Compound	Space group	System	Theory	Remark	Result
CrMgO₄	Cmcm	iron-on-magnesium substitution (Fe_{Mg})	r2SCAN with HSE06 band edges	further charges may be stable	unpaired-electron count n_unp at a net charge of +2 4; unpaired-electron count n_unp at a net charge of +1 5; unpaired-electron count n_unp at a net charge of 0 4
MoIr3	P63/mmc	(0001) surface, ending in MoIr3 over MoIr3	DFT-r2SCAN	-	γ_surf 2.73 J/m2
Ru₂TiSc(100) slab	Fm3̄m	outermost layer 2 Ru, subsurface ScTi	DFT-r2SCAN	-	electron work function 4.13 eV
SnGeS₃	P2₁/c	aluminum-on-germanium substitution (Al_{Ge}), growth conditions most conducive to defect formation	r2SCAN+rVV10 with HSE06 band edges	further charges may be stable	defect formation energy E^f for a mid-gap Fermi level -0.22 eV